First-principles data

Within DD-PBE0 on HSE06 geometries, a pair made of Ga-site Zn and O-site Cl in beta-Ga2O3 (charge +1, spin 1/2, on the Ga site with 4 O at a mean 1.84 Å and the O site with 3 Ga at a mean 1.91 Å, about C1 symmetry, nucleus: O with 2 Ga at 1.90 to 2.01 Å and 1 Zn at 1.93 Å, with the most spin) is found to have an isotropic ¹⁷O hyperfine constant A_iso of -74.2 MHz, an anisotropic part b of the ¹⁷O hyperfine interaction (A∥ = a_iso + 2b) of -103 MHz, a ¹⁷O quadrupolar coupling constant C_Q of -8.42 MHz and a net unpaired spin inside the atomic Voronoi polyhedron of 0.648 electrons.
Within HSE06 on r2SCAN geometries, an In atom (with a share of the trapped electrons; neighbours O at 2.14, 2.16 and 2.16 Å; H at 2.01 Å; nearest metal Zn at 2.76 Å; 1.71 Å from the defect) at an O vacancy holding one H (charge -1; as H on metal; the missing O was bonded to 4 In; nearest metals In at 1.7 Å, In at 2.4 Å, In at 2.5 Å, In at 2.5 Å and Zn at 2.8 Å) in amorphous indium zinc oxide with an atomic In:Zn ratio of 2:1 (remark: such values missed their lab check, which had only other elements; a learned potential made the glass; it may ionize in a larger cell; metals trap two of the electrons, and in HSE06 such forms are almost never as stable as charge +1; includes a lasting rearrangement of the glass; the sign means little, as η is near 1) is found to have a ¹¹⁵In nuclear quadrupole coupling constant (C_Q) of -212 MHz and a quadrupole asymmetry parameter η of 0.94.
Within r2SCAN with HSE06 band edges, O-site Se in Pb2ZrTiO6 (R3m) (occupying the 9b position, with site-to-neighbor distances to 1 Ti and 1 Zr averaging 2.05 Å) (remark: a lower state may be missing; an unsure finite-size correction; such peaks were too low in GaN) is found to have a peak emission energy E_em for electron capture at charge +6 (if radiative) of 1.89 eV.
a near-interface V_S–N defect in an a-SiO2/ML MoS2 stack (located in the single layer of MoS2, 1.5 Å off interface #1) was studied in HSE06+D3(BJ) (remark: one site in one model), where its total spin magnetisation in charge state -1 equals 0.00 μ_B, its shortest bond length of the N atom, to Mo, charge state -1 equals 1.997 angstrom and its q_IAO(N), charge state -1 equals -0.70 e.
Within LAK on r2SCAN geometries, an In atom (bonded to 6 O; 2.54 Å from the defect) at interstitial H (charge +1; as a hydroxyl; nearest metals In at 2.5 Å, In at 2.6 Å, In at 2.8 Å, Ga at 2.9 Å and In at 3.0 Å) in amorphous indium gallium oxide with an atomic In:Ga ratio of 2:1 (remark: such values missed their lab check, which had only other elements; a learned potential made the glass; includes a lasting rearrangement of the glass; the sign means little, as η is near 1) is found to have a ¹¹⁵In nuclear quadrupole coupling constant (C_Q) of -112 MHz.
Within r2SCAN-D4//ωB97X-D3(BJ), the gas-phase ion-pair formation e⁻ + WCl5(OSiMe3) → WCl5⁻ + OSiMe3⁺ (rearranged) + e⁻ (remark: not checked against measurements) is found to have a thermochemical threshold at 0 K of 6.70 eV.
Within PBEsol, the band of the rock of NH2 bonded to Al (mixed with the Al-N stretch of NH2 bonded to Al; 2 modes per cell) at the reacting site after the step N-H* + MoO2Cl2 → N-MoO2Cl* + HCl on AlN(10-10), with one NH2 on each top Al and one H on each top N (0.9 nm² cell) (remark: not checked against measurements; the product may have lower forms; rough, from few k-points) is found to have an infrared intensity per cell, sum of the two in-plane polarizations of 220 km/mol.
the reaction SiH3CH3* → CH3* + SiH3* on Si-terminated PtSi(011) (axes b < a < c) precovered with 3.8 CH2CHCH2 per nm² (surface cell area 1.58 nm²) was studied in optB88-vdW//rev-vdW-DF2 (remark: not checked against measurements), where its Δ_rE for separately adsorbed species equals -0.72 eV.
Within RPBE at r2SCAN's lattice, B on Mg's site next to F on O's site in MgO (Fm-3m) (charge 0, Cs symmetry, local vibrational mode: the 2nd highest of 2, an asymmetric O-B-O stretch) (remark: its lab check passed, but had no case like this) is found to have a harmonic wavenumber of 811 1/cm.
Within r2SCAN ΔSCF on r2SCAN+rVV10 geometries, a surface O atom (bonded to 3 Zr, and to Zn of the adsorbate; 1.9 Å below the adsorbate-free surface's top heavy atom) beside the adsorbed product of the step O-H* + ZnEt2 → O-ZnEt* + C2H6 on hydroxylated monoclinic ZrO2(-111), with 2.3 terminal OH, 2.3 bridging OH and 2.3 H2O per nm² (coverage 0.75 per nm²) (remark: its lab check passed, but had no case like this; the product may have lower forms) is found to have an O 1s core-level binding energy (CLBE, from the surface's pre-adsorption vacuum level, aligned to one measured peak) of 534.37 eV, an O 1s binding energy shift relative to the substrate peak of -0.13 eV, an initial-state contribution to the substrate-referenced oxygen 1s binding-energy shift of -0.25 eV and a relaxation contribution to the O 1s chemical shift with respect to the substrate peak of 0.12 eV.
Within HSE06, an O vacancy near the Al2O3/As-terminated GaAs(001) interface (1.8 Å inside the amorphous Al2O3 layer from interface 1, the top As-terminated (001) GaAs face, 3 Al neighbours bonded) (remark: one site in one model; shallow levels aren't counted) is found to have a charge state stable throughout the band gap of GaAs of 0.00 e.
An O atom (bonded to C and Hf; one of 2 alike) of intact adsorbed Hf(OtBu)4 on Ru(0001) slab with an ordered (2×2) overlayer of O adatoms in threefold hcp positions (¼ monolayer) (areal coverage of 0.57 per square nanometer) was studied in r2SCAN+rVV10 (remark: a bond of the surface opens), where its internuclear distance of the oxygen-carbon bond equals 1.42 angstrom, its internuclear distance of the oxygen-hafnium bond equals 1.93 angstrom and its height relative to the topmost heavy atom of the surface before adsorption equals 2.6 angstrom.
Within G0W0@ωB97X-D3(BJ)//ωB97X-D3(BJ), gaseous Al(OMe) (name: methoxoaluminium) (remark: not checked against measurements) is found to have an E_B of occupied level 2 (numbered from the HOMO, degenerate levels grouped) of 11.0 eV, an E_B of occupied level 3 (numbered from the HOMO, degenerate levels grouped) of 15.6 eV, an E_B of occupied level 4 (numbered from the HOMO, degenerate levels grouped) of 16.4 eV, an E_B of occupied level 5 (numbered from the HOMO, degenerate levels grouped) of 22.5 eV and an E_B of occupied level 6 (numbered from the HOMO, degenerate levels grouped) of 30.5 eV.
Within r2SCAN+rVV10, AlN with dual cation substitution by Zn (25%) and Mo (8.33%) in the layered-hexagonal (h-BN-type) phase, layers held planar (zero stress, one Al32Zn12Mo4N48 special quasirandom structure (SQS)) (remark: an electronic state is unsure) is found to have a CN_eff(N) of 4.2 and a mean bond length at N sites of 1.959 angstrom.
Within LDA, rutile TiO2 with 1 Ti replaced by Sc and 1 O by Cl in a supercell of 16 formula units (lowest-energy config. found, stress = 0, SG Cm) (remark: not checked against measurements; the rutile cell can't hold a distortion that may lower it) is found to have a calculated band gap of 1.9 eV.
The recoil ejection of Cl from the surface of (100)-oriented molybdenum with 10.1 × 10¹⁴ chlorine atoms/cm² added to its bare surface (outward normal impulse on an outermost chlorine atom bound to the surface via 2 molybdenum neighbors, 0.79 nm² simulation cell at 0 K) was studied in r2SCAN+rVV10 on r2SCAN geometries (remark: the same calculation in r2SCAN missed its lab check on differences between elements' cohesive energies), where its unrelaxed removal energy of neutral Cl (all atoms fixed) equals 4.10 eV.